Computed values

tetragonal ordered Ba0.5Sr1.5CuO2Se (No. 107); DFT (LDA) (remark: doubtful: it includes the strain energy of another functional's geometry); formation energy referenced to the P4/mmm phases of Ba2CuO2Se and Sr2CuO2Se: 5.526 meV per atom